NaCl-type zirconium monoarsenide | DFT (r2SCAN) | intermediate principal plasma energy normalized to the largest: 1 | solar absorptance of a flat surface: 44 % | T_vis (daylight, 200 nm thick film): 0.00 % | plasmonic quality factor −ε_1/ε_2 at 555 nm: 0.00 | reflectivity at 555 nm: 39 % | reflectance difference between polarizations at 555 nm: 0 points
Hg3La2 (#139) | DFT (r2SCAN) | G-modulus: 17 GPa | E: 46 GPa
lutetium tantalate (#13) | Boltzmann equation in r2SCAN | ratio of coherence conductivity κ_c to total lattice thermal conductivity κ_L at 300 K (BTE with the r2SCAN functional): 7.14 % | max/min LTC anisotropy at 300 K (DFT-r2SCAN + BTE): 2.03 | minimum principal component of κ_ph(300 K) from the BTE at the r²SCAN level: 2.97 W/m·K | mean ratio of phonon line width to phonon frequency at 300 K (DFT-BTE, r2SCAN): 2.28 % | average lattice thermal conductivity at 300 K (r2SCAN): 4.77 W/m·K
Ca3InN3 (#176) | DD-RSH-CAM with spin-orbit coupling | calculated E_g: 1.7 eV
Sc2AsSe (P63/mmc) | DFT (r2SCAN) | incompressibility: 89 GPa
CaTi(BO3)2 (R-3) | DFT (r2SCAN) | lattice thermal conductivity along the a axis at 300 K from the Boltzmann transport equation with r2SCAN: 10.33 W/m·K | r2SCAN lattice thermal conductivity κ_L in the b direction at 300 K from the phonon Boltzmann equation: 10.33 W/m·K | c-axis κ_lat at 300 K from first-principles Boltzmann transport (r²SCAN): 6.15 W/m·K | phonon mean free path at which the normalized cumulative κ_L reaches 0.5 (BTE with r2SCAN, T = 300 K): 22.5 nm | direction-averaged phonon thermal conductivity of the isotopically pure crystal at 300 K from the Boltzmann transport equation with r2SCAN: 9.06 W/m·K | 4ph scattering rate Γ_4ph normalised by the total rate for heat-carrying modes at 300 K (BTE with r2SCAN force constants): 4.7 %
CPt2Y6 (#14), (10-2) face | DFT (r2SCAN) | vacuum work function: 3.1 eV
TlSc4Se3 (P63/mmc) | DFT (r2SCAN) | net magnetic moment μ: 0.0 μB/atom
lead formate (#19) | hybrid DFT (HSE06) | calculated E_g: 5.2 eV
Cu2NiO3 (#139) | DFT (r2SCAN) | ΔE_f: -0.8 eV atom⁻¹
chalcopyrite magnesium silicon arsenide (#122) | strained cells' levels (r2SCAN, without spin-orbit coupling) | electron DP constant: 2.6 eV
NbSeTa (#129) | vdW-DF-cx | ΔE_f: -0.5 eV atom⁻¹
1T-zirconium disulfide (#164) | r2SCAN+D4 | ρ: 3.71 g/cm^3 | formation energy ΔE_cp relative to the most competing phases: -57 meV per atom [observed: density 3.87 g/cm³ (C6 (CdI2 type), 298 K)]
La6Ir3Sn (I4/mcm) | DFT (r2SCAN) | ΔE_f: -0.8 eV atom⁻¹
LuPd2Si (#62) | DFT (r2SCAN) | incompressibility: 145 GPa
IrZr3 (#121), (321) face | DFT (r2SCAN) | surface energy γ: 1.8 J/m^2